compound  system  method  remark  result
reactant complex of the gas-phase abstraction Rh(Me-amd)(CO)2 + Cl → Rh(CH3NC(CH3)NCH2)(CO)2 + HCl  doublet; Me-amd: N,N'-dimethylacetamidinate  r2SCAN-D4//ωB97X-D3(BJ)  not checked against measurements  enthalpy change from the free reactants at 298 K -186.9 kJ/mol
gas-phase ligand exchange Ti(N(CH3)2)3Cp + Zn(C2H5)2 → Ti(N(CH3)2)2(C2H5)Cp + Zn(N(CH3)2)(C2H5)  -  PW6B95-D3(BJ)//ωB97X-D3(BJ)  not checked against measurements  ΔH_rxn at 298 K 56.1 kJ/mol
gas-phase abstraction Cu(P(CH3)3)Cp + O → Cu(P(CH2)(CH3)2)Cp + OH  -  transition-state theory with Eckart tunneling on PBE0-D3(BJ)//ωB97X-D3(BJ)  not checked against measurements; in ωB97M-V at 300 °C it's limited by collisions, so only an upper bound; overstated, as the saddle lies below the reactants; the pair may be trapped as a complex  log10 of the high-pressure-limit rate constant (cm³ molecule⁻¹ s⁻¹) at 100 °C -9.2; log10 of the high-pressure-limit rate constant (cm³ molecule⁻¹ s⁻¹) at 200 °C -9.2; log10 of the high-pressure-limit rate constant (cm³ molecule⁻¹ s⁻¹) at 300 °C -9.1; log10 of the high-pressure-limit rate constant (cm³ molecule⁻¹ s⁻¹) at 400 °C -9.1
F interstitial near the amorphous Al2O3/amorphous InGaZn4O7 interface  0.3 Å into the amorphous Al2O3 from interface 1, bonded to 2 Al at charge +3, bonded to 1 Al + 1 Zn at charge -1, Fermi level at the VBM of amorphous InGaZn4O7, against F2 molecules  r²SCAN  one site in one model; not checked against measurements  defect formation energy E_f for q = 0 -0.65 eV; defect formation energy E_f for q = -1 -0.50 eV
bare AlN(10-10)  reaction GaCl3(g) → GaCl2* + Cl* (dissociative adsorption; GaCl2 goes to the N atom and Cl to the Al atom) at two top atoms that face each other across a trough (bare Al and bare N), in-plane supercell area 1.23 nm²  rev-vdW-DF2//r2SCAN+rVV10  not checked against measurements; other bonds change too  E(product) − E(separated reactants) -3.46 eV
O/W(110) (2×1), 0.5 ML in threefold hollow sites  band of the torsion of CH3 bonded to N (mixed with the W-N stretch of N bonded to two C and two W; one mode per cell) at the reacting site after the step SiMe3(NMe2) → SiMe3* + NMe2*, 1.1 nm² per periodic cell  r2SCAN+rVV10  the product may have lower forms; less sure, as it couples to atoms that were held  contribution of the assigned motion to the band 58 %
a-As2Se3  reaction Se-Se + HF → Se-F + H-Se of one molecule with one Se-Se bond, at one 2.35 Å bond picked for a low transition state, with the attacked Se bonded to 1 Se and 1 As, and the leaving Se to 1 Se and 1 As at an angle of 92° to the bond, in the product  r2SCAN+rVV10  a learned potential made the glass; the attacked bond doesn't fully break  q_Bader(attacked Se) 0.25 e; Bader charge q(Se) of the leaving atom -0.04 e; Bader charge of the molecule-derived F -0.67 e; Bader charge q(H) of the transferred atom -0.02 e
Si0.5Ge0.5(100)-(2×1) with one Cl per dimer atom  etch step (*Ge)SiCl3 + Cl(g) → *Ge• + SiCl4(g) (Cl• breaking the last Si-Ge back bond, from the Si side; once the site has reacted with 2 Cl2), at a site where one Si atom starts bonded to Cl at 2.07, Cl at 2.07, Cl at 2.09, Cl at 2.68, Ge at 2.55 Å, 1.22 nm² cell  RPBE//r2SCAN+rVV10  not checked against measurements; includes the strain of a crowded layer; one random arrangement of the alloy; other bonds change too  E_des of the gaseous product -0.19 eV
amorphous phase of In-Ga-Zn-O with 10:1:1 cation stoichiometry  O atom (bonded to 3 In and 1 Ga; to 2 In and 1 Ga without the defect; 3.03 Å from the defect) at interstitial H (charge +1; as a hydroxyl; nearest metals Ga at 2.4 Å, In at 2.6 Å, In at 2.8 Å, In at 2.9 Å and Zn at 3.2 Å)  r²SCAN  not checked against measurements; a learned potential made the glass; includes a lasting rearrangement of the glass; without the cell's charged background, about 0.2 eV higher per unit of positive charge; with the core hole its sign may differ  initial-state contribution to the O 1s binding energy shift from the average over O atoms in the defect-free film 0.65 eV; O 1s binding energy shift without final-state effects, relative to the same atom in the absence of the defect 0.80 eV
uncovered (110) face of molybdenum  C atom (bonded to N and 3 C; one of 2 alike) of intact adsorbed W(NtBu)2(NMe2)2, adsorption density 0.65 nm⁻²  r2SCAN ΔSCF on r2SCAN+rVV10 geometries  not checked against measurements; partly dissociated, with a bond stretched by over 18%; at best metastable, as a reacted form is lower  core-level C 1s binding-energy shift (relative to C bonded to N and 3 C in gaseous W(NtBu)2(NMe2)2, after adding the adsorbate-free surface's work function) -0.42 eV; initial-state part of the C 1s shift (relative to C bonded to N and 3 C in gaseous W(NtBu)2(NMe2)2, after adding the adsorbate-free surface's work function) 1.48 eV; final-state (screening) part of the C 1s shift (relative to C bonded to N and 3 C in gaseous W(NtBu)2(NMe2)2, after adding the adsorbate-free surface's work function) -1.90 eV
hydroxylated wz-ZnO(0001) (5.6 μ-OH nm⁻²)  surface Zn atom (bonded to 4 O; 1.2 Å below the adsorbate-free surface's top heavy atom) beside intact adsorbed pyridine, adsorption density 0.92 nm⁻²  r2SCAN ΔSCF on r2SCAN+rVV10 geometries  the slab has an unscreened polarization field; the slab's own field lowers the top's lines by roughly 0.2 eV against the substrate's; its calibration, in a metal, may not carry over; a bond of the surface opens  Zn 2p3/2 BE (vs. E_vac of the adsorbate-free surface, one-point calibration to experiment) 1024.46 eV
tetragonal TiSrO3  Tc_Ti, M_tot = 2 μ_B at q = +1, M_tot = 3 μ_B at q = 0  HSE06 + one-dimensional multiphonon theory  the carrier changes its orbital on the way; depends on the cell's size; may include a distortion of the host itself; from an extrapolated curve; such values missed their lab check badly, and real capture can be far faster  direct NMP hole capture cross section, 300 K, charge state 0 4.8e-17 cm²; direct NMP hole capture cross section, 150 K, charge state 0 4.8e-17 cm²; direct NMP hole capture cross section, 450 K, charge state 0 5.9e-17 cm²; C_p (300 K, direct multiphonon capture, defect charge q = 0 before capture) 3.1e-10 cm³/s; local Arrhenius activation energy of the cross-section for capturing a hole at charge 0, near 300 K 0.01 eV